Simulation summary

crystal; case; theory; remark; BE(Ni 2p3/2) relative to the Fermi edge with single-line experimental calibration [eV]
bare NiSi(010), in the setting Pnma, whose b is the shortest axis; "surface Ni atom (bonded to 4 Si, and to I of the adsorbate; 0.1 Å above the adsorbate-free surface's top heavy atom; one of 2 alike) beside intact adsorbed SiI4, coverage 0.89 per nm²"; PBEsol ΔSCF on r2SCAN+rVV10 geometries; "its lab check passed, but had no case like this; the thin slab distorts; the surface is metastable, as it has a lower form; partly dissociated, with a bond stretched by over 18%; its calibration, in a metal, may not carry over; at best metastable, as a reacted form is lower"; 852.95